First-principles data

| Compound | Symmetry | System | Method | Average transverse strain [%] |
|---|---|---|---|---|
| 2H-Se2W | - | -3% uniaxial strain along [0001] | r²SCAN+D3(BJ) | 0.179 |
| Zr2Pt2GaSb | I-42d | +0.8% uniaxial strain along [110] | r2SCAN | -0.237 |
| CuGe2MnY | I-4m2 | +0.75% uniaxial strain along [110] | r2SCAN | -0.202 |
| AcCsSeTe | R3m | +1% uniaxial strain along [11-20] | r2SCAN | -0.277 |